DFT results

crystal; symmetry; method; formation enthalpy [eV atom⁻¹]
orthorhombic CaBi2(O2)(PO4)2; Fdd2; r²SCAN; -2.06
rhombohedral Ba2PdZn; R3m; r²SCAN+rVV10; -0.43
orthorhombic BaIrSb2; Cmcm; r²SCAN+rVV10; -0.79
monoclinic Ca8Ag2Sn; C2/m; r²SCAN; -0.25
tetragonal La2Cu2AsO2Se; P4mm; r²SCAN; -2.07
hexagonal CaIr6Si4; P-6m2; r²SCAN; -0.81
monoclinic AlCrCl6; C2; r²SCAN+U+rVV10; -1.60
monoclinic La5Ge5Si2; C2/m; r²SCAN; -0.83
Sr2YSbO6; R-3; r²SCAN; -2.94
triclinic CuNi2Mn3(PO4)6; P1; r²SCAN+U; -2.05
monoclinic MnZrTe4; P2/m; r²SCAN+rVV10; -0.67
tetragonal CeMgSbN; P4/nmm; r²SCAN; -1.13
cubic HfZrRuRh; F-43m; r²SCAN; -0.79
trigonal CuSbTeO6; P-31c; r²SCAN; -1.04
tetragonal NaBa4Al2B8O18Br3; P4_2nm; r²SCAN; -2.86
orthorhombic ScNiIrZn; Pmmm; r²SCAN; -0.59